Calculated properties

At the r2SCAN meta-GGA level, a-In0.79Mg0.21O1.395 (remark: a learned potential made the glass) shows a static relative permittivity of 15.9.
At the r2SCAN with HSE06's shift level, a-Al0.6Y0.2Zr0.15Si0.05O1.6 (remark: a learned potential made the glass) shows a theoretical optical band gap (Tauc) of 5.72 eV and a n at 633 nm of 1.818.
According to r2SCAN with HSE06's shift, a-As30S24Se20Te26 (remark: a learned potential made the glass) has a n at 1550 nm of 3.145.
According to r2SCAN with HSE06's shift, a-Si0.47N0.26B0.16C0.11 (ρ = 2.808 g/cm³) (remark: a learned potential made the glass; this method failed a lab check: refractive index) has a n at 633 nm of 3.208.
At the r2SCAN meta-GGA level, amorphous Zn41Ga32In27 oxide (remark: a learned potential made the glass) shows a static relative permittivity of 12.9.
According to r2SCAN+rVV10, a-Al0.85Hf0.15O1.575 (remark: a learned potential made the glass) has a density of 4.466 g/cc, an elastic modulus (E) of 161 GPa, a ⟨CN_cation⟩ of 4.94, an average bond length of 1.873 Å and a formation energy of -3.30 eV per atom.
According to r2SCAN+rVV10, a-Si–H (55 at.% Si and 45 at.% H, ρ = 2.145 g/cm³) (remark: a learned potential made the glass) has an elastic modulus (E) of 81.2 GPa, a CN_avg of 4.02, an average bond length of 2.309 Å, a formation energy of 0.226 eV per atom and a pressure (−Tr(σ)/3) of 7.8 GPa.
At the r2SCAN with HSE06's shift level, a-Si0.9B0.1OxNy (N/(N+O) = 0.9) (remark: a learned potential made the glass) shows a theoretical optical band gap (Tauc) of 4.54 eV and a n at 633 nm of 1.978.
At the r2SCAN+rVV10 level, a-Si0.72Al0.28O1.86 (remark: a learned potential made the glass) shows a density of 2.383 g/cc, an elastic modulus (E) of 74.7 GPa, a ⟨CN_cation⟩ of 4.03, an average bond length of 1.659 Å and a formation energy of -3.00 eV per atom.
At the r2SCAN+rVV10 level, a-B–H (59 at.% B and 41 at.% H, ρ = 1.707 g/cm³) (remark: a learned potential made the glass) shows an elastic modulus (E) of 124 GPa, a CN_avg of 6.18, an average bond length of 1.773 Å, a formation energy of 0.0411 eV per atom and a pressure (−Tr(σ)/3) of 9.0 GPa.
At the r2SCAN with HSE06's shift level, a-Ge14S49Sb37 (remark: a learned potential made the glass) shows a n at 1550 nm of 3.329.
At the r2SCAN meta-GGA level, B27Fe65Ta8 amorphous alloy (remark: a learned potential made the glass) shows a density of 8.506 g/cc, a CN_avg of 12.1, an average bond length of 2.463 Å and a formation energy of -0.0250 eV per atom.